PBE0-D3(BJ)/SMD//B3LYP-D4 run on the aqueous cleavage of the Ge-O bond of GeCl2(OH)-OGeH3 (a cluster model of GeO2) by H2O2 (keeping its O-O bond), 3 further explicit waters, etchant at 1 mol/L, associative path (remark: this method missed its lab check; the change with temperature is unreliable) finished: log₁₀(k_TST/s⁻¹) per bond (80 °C, [etchant] = 1 M) = 2.8
r2SCAN + dilute-defect thermodynamics run on tetragonal Al3V in I4/mmm, V-rich by 0.2 at.%, D0_22 phase (remark: this method missed its lab check on diffusion in compounds; a lower path may exist; uses lower magnetic states in which it wasn't relaxed) finished: Q2V,eff (⟂ c, 300 °C), E_f,2V + Em,2V = 5.68 eV, in-plane (basal) effective diffusion activation energy for interstitial V at 300 °C, sum of formation and migration energies = 5.43 eV
r2SCAN meta-GGA run on cubic Mo in Im-3m, under (110)[1-11] shear, all other stress components relaxed finished: true (Cauchy) shear stress when sheared by 1.4% = 1.89 GPa, true (Cauchy) shear stress when sheared by 3.5% = 4.79 GPa, true (Cauchy) shear stress when sheared by 7% = 9.21 GPa, true (Cauchy) shear stress when sheared by 10.5% = 12.8 GPa, true (Cauchy) shear stress when sheared by 14% = 15.2 GPa, true (Cauchy) shear stress when sheared by 17.5% = 16.3 GPa
HSE06 on r2SCAN+rVV10 geometries run on HfO2 (polar orthorhombic, No. 29) doped with Sc and Nb on 6.25% and 6.25% of the cation sites respectively, stress-free, one SQS (Hf28Sc2Nb2O64), homogeneous switching, polar layers become spacers and spacers become polar (remark: not checked against measurements; may be too low, as this method's own top may lie elsewhere; another path to the same state is lower) finished: ferroelectric switching barrier = 40.1 meV per formula unit